Simulation summary

At the r²SCAN level, LiBaEuO3 in Cmcm, orthorhombic shows a mean electron effective mass of 6.60 electron masses.
According to r²SCAN, ordered W1.5Mo1.5Al in R32, rhombohedral has a unscreened plasma energy of free electrons of 4.31 eV, a lowest plasmon of 22.02 eV, a sunlight absorbed by an opaque piece of 40 %, a daylight through a 10 nm film of 14 %, a width of hyperbolic range of 0.00 eV and a mean interband ε2 from 800 to 2500 nm of 44.